{"formula": "Sn3InNi4TaHf3", "sg": "P-42m, tetragonal", "xc": "r2SCAN", "formation energy [eV/atom]": -0.53}
{"formula": "LiMg4CoF12 (lithium magnesium cobalt fluoride)", "sg": "P21, monoclinic", "xc": "r2SCAN", "formation energy [eV/atom]": -3.39}
{"formula": "Hg2CuTe2I", "sg": "Cmc21, orthorhombic", "xc": "r2SCAN+rVV10", "formation energy [eV/atom]": -0.17}
{"formula": "Bi2SCl4", "sg": "Ima2", "xc": "r2SCAN+D4", "formation energy [eV/atom]": -0.97}
{"formula": "SbAs2I9", "sg": "P1, triclinic", "xc": "r2SCAN+rVV10", "formation energy [eV/atom]": -0.25}
{"formula": "Al3Si33BC36", "sg": "Cm, monoclinic", "xc": "r2SCAN", "formation energy [eV/atom]": -0.23}
{"formula": "Ni-Ir-Sn compound NiIr2Sn6", "sg": "Immm, orthorhombic", "xc": "r2SCAN", "formation energy [eV/atom]": -0.25}
{"formula": "NiGeO3", "sg": "R-3, rhombohedral", "xc": "HSE06", "formation energy [eV/atom]": -1.63}
{"formula": "Cd2InGaGe2N6", "sg": "P21", "xc": "r2SCAN", "formation energy [eV/atom]": -0.17}
{"formula": "Cu2SiO3", "sg": "P41, tetragonal", "xc": "HSE06", "formation energy [eV/atom]": -1.67}
{"formula": "Hf2Ge2SbTe", "sg": "P4mm, tetragonal", "xc": "r2SCAN", "formation energy [eV/atom]": -0.61}
{"formula": "o-HfO2", "sg": "Pca21, orthorhombic", "case": "no spin", "xc": "r2SCAN", "formation energy [eV/atom]": -3.78, "measured": "HfO2 (phase not stated): formation enthalpy = -1140 kJ/mol (298 K)"}